DFT results

crystal	space group	functional	result
Y2Cu2Cd	Cmmm	DFT (r2SCAN)	lowest plasma frequency of any direction 2.97 eV; highest plasma frequency of any direction 5.14 eV; root-mean-square Fermi velocity 5.28 10⁵ m/s; resistivity times mean free path 13.4 10⁻¹⁶ Ω m²; resistivity times mean free path, along the best axis 10.4 10⁻¹⁶ Ω m²; resistivity times mean free path, along the worst axis 28.0 10⁻¹⁶ Ω m²
Y2(CN2)3	C2/m	r²SCAN+D4	density 3.56 g/cm³; energy above competing phases -222 meV/atom